Simulation summary

aluminum chloride in C2/m, freestanding sheet, number of layers: 1 / PBE+D3 (remark: doubtful: it includes the strain energy of another functional's geometry) / enthalpy of formation -1.59 eV per atom
Sc₅AlN₆ in C2/m / PBE (remark: doubtful: it includes the strain energy of another functional's geometry) / enthalpy of formation -1.81 eV per atom
ScBi3O4Se2 in Amm2 / PBE / enthalpy of formation -1.40 eV per atom
HfZr₅N₈ in R3̄m / revPBE / enthalpy of formation -1.66 eV per atom
RhCoPt₂ in C2/m / PBEsol / enthalpy of formation 0.01 eV per atom
Bi₃SbO₄Br₄ in I4mm / SevenNet-l3i5+D3(BJ) (machine-learned potential) / enthalpy of formation -1.30 eV per atom
CuAl5O8 in Pmna / MACE-MPA-0 (machine-learned potential) / enthalpy of formation -2.74 eV per atom
AlIn₅As₆ in Cm / PBE (remark: doubtful: it includes the strain energy of another functional's geometry) / enthalpy of formation -0.28 eV per atom
Mo₃ReS₈ in Pmm2 / vdW-DF-cx (remark: doubtful: it includes the strain energy of another functional's geometry) / enthalpy of formation -0.95 eV per atom
MnSnCl₆ in R3, freestanding sheet, number of layers: 1 / SevenNet-0 (machine-learned potential) (remark: doubtful: it includes the strain energy of another functional's geometry) / enthalpy of formation -1.11 eV per atom
NaLaAg₂Zn₂ in Cm / PBEsol / enthalpy of formation -0.14 eV per atom
TiNiGe₂ in Pmn2₁ / LDA (remark: doubtful: it includes the strain energy of another functional's geometry) / enthalpy of formation -0.31 eV per atom